Computed values

Formula, Space group, Case, Theory, Remark, Result
Ni, Fm3̄m, "under (001)[110] shear, all other stress components relaxed", DFT-PBEsol, not checked against measurements; approximate; only a few wavevectors were tested, "ideal strength (true stress, limited by elastic instability) 16.5 GPa; engineering shear strain at the onset of instability 14.1 %"
wurtzite AlN, P63mc, "Hf on Al's site next to Li on Al's site, charge +1, spin 1, about Cs symmetry, nucleus: Al with 4 N at 1.87 to 1.89 Å, 1.89 Å from the atom with the most spin, mean of 2 alike, the higher in isotropic coupling's size of 2 such", r2SCAN on HSE06 geometries, the isotropic part lacks core polarization, ²⁷Al Fermi contact coupling A_iso -14.1 MHz; b(²⁷Al) = (A∥ − A_iso)/2 0.43 MHz
"Ge(100)-(2×1), with one OH and one H on each dimer, and every OH on the same side of the row", -, "C atom (in C2H4; bonded to 2 H and C, and to Ge of the surface; one of 2 alike) of reacted C2H4 (inserted into a surface Ge-Ge bond), coverage 0.78 per nm²", PBEsol ΔSCF on r2SCAN+rVV10 geometries, other products may be lower, "C 1s core ionization energy (relative to the vacuum level of the surface with no adsorbate, calibrated using one experimental peak) 288.91 eV"
low-quartz SiO₂ (0001) surface covered with geminal silanols at 9.7 OH groups per nm², -, "etch step (*O)SiF3 + HF(g) + MeOH(g) → *OH + CH3OH(g) + SiF4(g) (HF breaking the last Si-O back bond, with MeOH as the proton's relay; once the site has reacted with 1 HF), cell area 1.44 nm²", HSE06-D3(BJ)//r2SCAN+rVV10 with a ωB97M-V cluster correction, not checked against measurements, "E_coads (both molecules before reaction, negative when bound) -1.27 eV; net energy change from isolated reactants to isolated products -0.19 eV; energy of the adsorbed products relative to the separated reactants -0.77 eV; desorption energy E_des of both gas-phase products 0.58 eV"
zircon-type HfSiO₄, -, "vanadium at the Hf position, charge -2, spin 3/2, about C2v symmetry, nucleus: Hf with 8 O at 2.06 to 2.31 Å, 3.44 Å from the atom with the most spin, mean of 2 alike", r2SCAN on HSE06 geometries, hardly checked against measurements for such a metal; the isotropic part lacks core polarization, A_iso(¹⁷⁷Hf) 1.75 MHz; ¹⁷⁷Hf dipolar HFC A_dip (A∥ = A_iso + 2A_dip) 0.10 MHz
intermediate in the gas-phase ligand metathesis Ta(CH₃)Cl₄ + Al(CH₃)₃ → Ta(CH₃)₂Cl₃ + Al(CH₃)₂Cl, -, "spin singlet, original and newly formed bonds coexisting", PBE0-D3(BJ)//ωB97X-D3(BJ), not checked against measurements, relative enthalpy ΔH at 298 K (isolated reactants taken as zero) -58.3 kJ/mol
amorphous Ga-Zn oxide (Ga:Zn = 5:1), -, "Ga atom (with a share of the trapped electrons; neighbours O at 1.90, 1.91 and 1.97 Å; nearest metal Zn at 2.46 Å; 2.39 Å from the defect) at interstitial H (charge -1; as a hydroxyl; nearest metals Ga at 2.4 Å, Ga at 2.5 Å, Zn at 2.8 Å, Ga at 2.9 Å and Ga at 3.0 Å)", DFT-r2SCAN, "not checked against measurements; a learned potential made the glass; metals trap two of the electrons; includes a lasting rearrangement of the glass; without the cell's charged background, about 0.2 eV higher per unit of positive charge; with the core hole its sign may differ", "ΔEB(Ga 1s, initial state) with respect to the pristine-film Ga average -0.37 eV; initial-state contribution to the Ga 1s binding energy shift, referenced to the same atom with no defect present -0.60 eV"
ordered Hf₀.₅Zr₀.₅O₂, Pc, "Ti_Hf center, M_tot = 1 μ_B at q = +1, M_tot = 0 μ_B at q = 0", HSE06 + one-dimensional multiphonon theory, "the same atoms are lower as another defect; the host also self-traps holes; from an extrapolated curve; such values missed their lab check badly, and real capture can be far faster", "direct NMP hole capture cross section, 300 K, charge state 0 2.9e-15 cm²; direct NMP hole capture cross section, 150 K, charge state 0 1.6e-15 cm²; direct NMP hole capture cross section, 450 K, charge state 0 4.1e-15 cm²; Cp (300 K, direct multiphonon capture, defect charge q = 0 before capture) 2.1e-08 cm³/s; Ea(σp) near 300 K, q = 0 before capture 0.03 eV"